Calculated properties

compound  space group  system  method  remark  result
Rh4ZnGe2  P4/mmm  In substituting for Zn, 1 in 4  SevenNet-l3i5 (machine-learned potential)  -  substitution energy E_sub 1.04 eV
hexagonal ordered In0.5Ga0.5Se  P-6m2  Br substitutional on Se (BrSe) (site 2 of 4), 1 in 24  LDA  -  calculated energy gap between occupied and unoccupied states 0.000 eV
tetragonal MnRh2Sb  I4/mmm  -  MACE-MPA-0 (machine-learned potential)  -  cell volume per atom 15.8 A^3/atom
modified spinel zinc silicate  -  Au substitutional on Si (AuSi), 1 in 4  SCAN+rVV10  -  total spin moment per cell 1 μ_B; largest local spin magnetic moment μ_spin 0.261 μ_B
AsS2  -  neutral S vacancy defect (VS) (next to 2 As) in a sheet, 30-atom cell  vdW-DF-C09  doubtful  electron affinity χ 3.84 eV
famatinite Cu3SbS4  I-42m  Bi substituting for Sb, 1 in 4  LDA  -  average DOS within approximately ±0.4 eV of the Fermi level 0.387 states/eV per atom
orthorhombic Co2Pd2Ni3  Imm2  -  PBEsol  -  bulk elastic modulus 219 GPa
CaLa3Bi4  Pm-3m  Y substituting for La, 1 in 12  r2SCAN  -  average DOS within approximately ±0.4 eV of the Fermi level 0.696 states/eV per atom
(001) monoclinic Sr2Sc2O5 surface  C2/m  11.1 Å film  PBEsol  doubtful: the cells may differ in a second way, such as a distortion that only some of them made, so their differences needn't come from the stated change  γ_surf 1.01 J/m^2
tetragonal ordered ZnTe0.25Se0.75  I4mm  -  TASK  -  m_h* (harmonic average over directions) 0.451 m_0
tetragonal Y3ZrRh4  P4/mmm  neutral Zr vacancy defect (VZr), 32-atom cell  r2SCAN  -  average DOS within approximately ±0.4 eV of the Fermi level 0.478 states/eV per atom
tetragonal SrMg2In9  P4/mmm  Au substitutional on Mg (AuMg), 1 in 8  optPBE-vdW  doubtful: it includes the strain energy of another functional's geometry  substitution energy E_sub -0.05 eV
Pb4SnSe4Te  Cm  (010) surface, 6.5 Å film  r2SCAN  -  IP 4.62 eV
orthorhombic Ru4AlGe5  Amm2  -  LDA  doubtful: it includes the strain energy of another functional's geometry  formation energy -0.19 eV per atom
cubic MgHfPtPd  F-43m  neutral Hf-on-Pt antisite defect (HfPt), 32-atom cell  revTPSS  -  average DOS within approximately ±0.4 eV of the Fermi level 0.637 states/eV per atom
Y2CI2  P-3m1  sheet, 1 layer  rVV10  -  average electron effective mass 0.33 m_0
(11-20) rhombohedral Co2NiCu surface  R3m  6.2 Å film  r2SCAN  -  average DOS within approximately ±0.2 eV of the Fermi level 0.810 states/eV per atom; spin polarization near E_F -67.95 %; largest local spin magnetic moment μ_spin 2.091 μ_B
CaMgCu  P21/c  (010) surface, 8.5 Å film  r2SCAN  -  mean nearest-neighbour distance 2.662 Å; slab thickness d between the centres of the outermost atoms 7.028 Å; minimum interatomic distance 2.396 Å
trigonal TaWS2Se2  P3m1  neutral Se vacancy defect (VSe) (next to 3 Ta), 24-atom cell, from the pure elements  vdW-DF-C09  doubtful: it includes the strain energy of another functional's geometry  defect formation enthalpy ΔH_f 2.54 eV
(010) monoclinic LaRuSi2 surface  P2_1/m  4.1 Å film  rev-vdW-DF2  doubtful: it includes the strain energy of another functional's geometry  γ_surf 1.48 J/m^2
ReOCl4  I4  neutral O vacancy, 30-atom cell  rVV10  doubtful: the moment doesn't fit the electron count, so bands are partly filled on this k-mesh  total spin moment per cell 2.778 μ_B; largest local spin magnetic moment μ_spin 0.437 μ_B
(001) tetragonal CaPt4Ge2 surface  P4_2/mnm  7.9 Å film  HSE06  -  average DOS within approximately ±0.2 eV of the Fermi level 0.329 states/eV per atom
MgTi2Pt2  P4/mbm  (100) surface, 7.5 Å film  r2SCAN+SOC  -  γ_surf 2.27 J/m^2
triclinic P2S7  P-1  neutral P vacancy defect (VP) (site 1 of 2), 36-atom cell  r2SCAN+D4  -  total spin moment per cell 1 μ_B; largest local spin magnetic moment μ_spin 0.347 μ_B